DFT results

According to r2SCAN + SOC, RhPt6Sn (space group P4/mmm) has a rhodium orbital moment m_orb for S ∥ c of 0.022 μB and an orbital moment μL of Rh for spins parallel to the a axis of 0.062 μB. At the r2SCAN + SOC level, MnFrP (space group P4/nmm) shows a manganese orbital moment m_orb for S ∥ c of 0.007 μB and an orbital moment μL of Mn for spins parallel to the a axis of 0.005 μB. According to r2SCAN + SOC, CrTiGeC (space group P3̄m1) has a chromium orbital moment m_orb for S ∥ c of -0.013 μB and an orbital moment μL of Cr for spins parallel to the a axis of -0.010 μB. According to r2SCAN + SOC, Pt₆Rh₂Fe (space group P4₂/mnm) has an iron orbital moment m_orb for S ∥ c of 0.055 μB, a rhodium orbital moment m_orb for S ∥ c of 0.018 μB, an orbital magnetic moment of iron with spins along [110] of 0.067 μB and an orbital magnetic moment of rhodium with spins along [110] of 0.033 μB. According to r2SCAN + SOC, CoTi₃C (space group Cmcm) has a Co orbital moment for magnetization along the b axis of 0.036 μB. At the r2SCAN + SOC level, CuRhFe (space group I4mm) shows an iron orbital moment m_orb for S ∥ c of 0.060 μB, a rhodium orbital moment m_orb for S ∥ c of 0.062 μB, a Fe orbital moment for magnetization along the b axis of 0.058 μB, a Rh orbital moment for magnetization along the b axis of 0.048 μB and a Cu orbital moment for magnetization along the b axis of 0.004 μB. At the r2SCAN + SOC level, Ir2CrSi (space group I4/mmm) shows a silicon orbital moment m_orb for S ∥ c of 0.001 μB and an orbital moment μL of Si for spins parallel to the a axis of 0.002 μB. At the r2SCAN + SOC level, Ti4Ta2In (space group C2/m) shows a Ta orbital moment for magnetization along the b axis of -0.032 μB, an In orbital moment for magnetization along the b axis of -0.005 μB, an orbital moment of Ta with magnetisation in the [−0.04 0 1] direction of -0.042 μB and an orbital moment of In with magnetisation in the [−0.04 0 1] direction of -0.005 μB. At the r2SCAN + SOC level, CoSc₂Si₂ (space group Pbam) shows an orbital moment μL of Co for spins parallel to the a axis of 0.053 μB and a Co orbital moment for magnetization along the b axis of 0.039 μB. At the r2SCAN + SOC level, Pd₉Mn₂Mg (space group P4/mmm) shows a manganese orbital moment m_orb for S ∥ c of 0.013 μB and an orbital moment μL of Mn for spins parallel to the a axis of 0.013 μB. At the r2SCAN + SOC level, AuMn (space group P4/mmm) shows a manganese orbital moment m_orb for S ∥ c of 0.011 μB and an orbital moment μL of Mn for spins parallel to the a axis of -0.008 μB. At the r2SCAN + SOC level, PtPdRhMn (space group Pmmm) shows a manganese orbital moment m_orb for S ∥ c of 0.025 μB and an orbital moment μL of Mn for spins parallel to the a axis of 0.031 μB. At the r2SCAN + SOC level, D019 Co₃Ti (space group P6₃/mmc) shows a titanium orbital moment m_orb for S ∥ c of -0.016 μB and an orbital moment μL of Ti for spins parallel to the a axis of -0.019 μB. At the r2SCAN + SOC level, AlFe₅Zr₂B₂ (space group Pbam) shows a boron orbital moment m_orb for S ∥ c of 0.000 μB and a B orbital moment for magnetization along the b axis of -0.002 μB. At the r2SCAN + SOC level, FeCaBN (space group P4/nmm) shows an iron orbital moment m_orb for S ∥ c of 0.044 μB and an orbital moment μL of Fe for spins parallel to the a axis of 0.079 μB. According to r2SCAN + SOC, Co₆Hf₅Sc (space group Immm) has a scandium orbital moment m_orb for S ∥ c of -0.019 μB and a Sc orbital moment for magnetization along the b axis of -0.019 μB.